First-principles data

Formula  Case  Functional  Remark  Defect transition level (-1/-2) above E_V of Si0.25Ge0.75 [eV]
Ge vacancy near the interface between SiO2 and relaxed Si0.25Ge0.75(001)  d_int = 4.7 Å in Si0.25Ge0.75 (interface #2), 1NN shell: 3 Ge, 1 Si  HISS  one site in one model; includes a wider rearrangement of the stack; not converged with the cell's size; a broken-symmetry spin state; the same calculation in HSE06 missed its lab check  0.80